According to r2SCAN meta-GGA, HfTiCAs [P-6m2] has an avg. Bader charge (Hf) of 1.83 e, an avg. Bader charge (Ti) of 1.62 e, an avg. Bader charge (C) of -2.11 e and an avg. Bader charge (As) of -1.34 e. According to r²SCAN+rVV10, (H3O)F [Pnma] has a density-of-states mass of conduction electrons of 0.54 m₀, an effective density of states in the conduction band at 300 K of 9.9e+18 per cm³, an energy distance from the lowest conduction band to the next of 3.85 eV, an effective mass of a hole (m*_h) of 5.7 m₀, a DOS effective mass m*_DOS (holes) of 8.6 m₀ and a hole effective density of states (Nv) at 300 K of 6.3e+20 per cm³. According to HSE06 hybrid DFT, PbTiO3 (lead(II) titanate) [P21/m, #11] has a calculated energy gap of 4.07 eV. According to r2SCAN meta-GGA, W2TaSi6 [C222, #21] has a single-crystal elastic constant C44 of 159 GPa, a single-crystal elastic constant C55 of 165 GPa and a single-crystal elastic constant C66 of 173 GPa. According to r2SCAN meta-GGA, SnAuTi4N2 [P-6m2, #187] has a single-crystal elastic constant C11 of 267 GPa, a single-crystal elastic constant C12 of 116 GPa, a single-crystal elastic constant C13 of 125 GPa, a single-crystal elastic constant C33 of 305 GPa and a single-crystal elastic constant C44 of 91.8 GPa. According to r2SCAN meta-GGA, RuOF [P41212, #92] has a density of states at the Fermi level of 0.024 per eV per atom. At the r²SCAN+rVV10 level, Hf3CrS8 [R-3m, #166] (remark: metallic, and in good metals electrons carry most of the heat) shows a bulk/shear modulus ratio of 2.57, a longitudinal wave speed c_L of 3.34 km s⁻¹, a transverse sound velocity of 1.69 km s⁻¹, a mean sound speed of 1.90 km s⁻¹, a Debye temperature θ_D of 203 K and a glass limit of κ_lat of 0.48 W/m-K. According to r²SCAN shifted to the HSE06 gap, PaScPb2O6 [C2/m, #12] has a direct absorption onset at α = 1 μm⁻¹ of 3.14 eV, a calculated E_onset − E_g of 0.20 eV, a direct absorption onset at α = 10 μm⁻¹ of 4.30 eV, a coefficient of direct absorption for 589 nm light of 0.00 per μm and an ideal solar cell efficiency η (thickness L = 0.5 μm, direct absorption) of 2.9 %. At the r²SCAN+U level, Ni3O4 [Cmmm, #65] shows a separation of the two highest valence bands in the VBM spin channel of 0.02 eV. According to r²SCAN+rVV10, CeS3 [Cmcm, #63] has an effective hole mass parallel to a of 1.5 m₀, a m*_h,∥c of 2.5 m₀ and a hole effective mass along the b axis of 38 m₀. At the HSE06 hybrid DFT level, ScYSrTe4 [P2/m, #10] shows a calculated lowest direct bandgap of 1.02 eV, a calculated E_g^SOC of 0.73 eV and a calculated minimum direct band gap with spin-orbit coupling of 0.73 eV. According to r2SCAN meta-GGA, Pd3Mo [Pmmn, #59] has a mean imaginary part of the interband dielectric function from 800 to 2500 nm of 48. At the r²SCAN+rVV10 level, CsK5I6 [C2/m] shows a V_zz(Cs) of 0.51 ×10²¹ V/m², a η of the EFG at Cs of 0.08, an absolute value of the nuclear quadrupole coupling constant of cesium of 0.042 MHz and a max. NQR freq. (Cs) of 0.009 MHz. According to r²SCAN+rVV10, Bi2CdFr4 [R-3m, #166] has a mean Fr Bader volume of 53.0 Å3, a mean Cd Bader volume of 38.4 Å3 and a mean Bi Bader volume of 67.8 Å3. At the r2SCAN meta-GGA level, AlZnMgCa [F-43m, #216] shows a real part of the dielectric constant at a wavelength of 633 nm of -18 and an imaginary part of the dielectric constant at a wavelength of 633 nm of 22. At the r²SCAN+rVV10 shifted to the HSE06 gap level, BiAgSBr2 [Cmcm, #63] shows a refractive index along the a axis at 589 nm of 3.13, a n (E ∥ b, λ = 589 nm) of 2.96 and a refractive index n_c at 589 nm of 3.10. According to r2SCAN meta-GGA, BiFeY4 [C2/c, #15] has a mean Y Bader volume of 23.1 Å3, a mean Fe Bader volume of 31.0 Å3 and a mean Bi Bader volume of 46.5 Å3. According to r²SCAN+rVV10 shifted to the HSE06 gap, InSr11Sb9 [Iba2, #45] has a n_∞ of 3.27, a high-frequency dielectric constant ε_∞ of 10.7, a refractive index n (λ = 589 nm) of 4.27, an optical anisotropy Δn in the long-wavelength limit of 0.161, a 589 nm birefringence of 0.663 and a direct absorption onset at α = 1 μm⁻¹ of 1.56 eV. According to r2SCAN meta-GGA, Co7Y4Si6 [Im-3m, #229] has a reflectance at a wavelength of 450 nm of 44 %, a reflectance at a wavelength of 550 nm of 54 %, a reflectance at a wavelength of 633 nm of 59 % and a reflectance at a wavelength of 650 nm of 58 %. According to r²SCAN+rVV10, Ba2GeN [Pnma, #62] has a bulk modulus under hydrostatic loading of 36.5 GPa. According to r2SCAN meta-GGA, PtRhRuTa [Pmmm, #47] has a Ta 5d PDOS per atom integrated over occupied states of 3.8, an occupied Ta 5d band center relative to the Fermi level of -3.43 eV, a Ru 4d PDOS per atom integrated over occupied states of 7.3, an occupied Ru 4d band center relative to the Fermi level of -2.63 eV, a Rh 4d PDOS per atom integrated over occupied states of 8.2 and an occupied Rh 4d band center relative to the Fermi level of -3.15 eV. At the HSE06 hybrid DFT level, SrZrB2O6 [R-3, #148] shows a calculated lowest direct bandgap of 6.49 eV and a calculated E_g^SOC of 6.49 eV. At the r2SCAN meta-GGA level, Cu5Pd4Ti [P-1, #2] shows a reflectance at a wavelength of 450 nm of 63 %, a reflectance at a wavelength of 550 nm of 69 %, a reflectance at a wavelength of 633 nm of 66 % and a reflectance at a wavelength of 650 nm of 65 %. At the r2SCAN meta-GGA level, In4Mg3La [P4/mmm, #123] shows an interband imaginary permittivity ε″ at 3 eV of 10 and an interband imaginary permittivity ε″ at 5 eV of 3.3.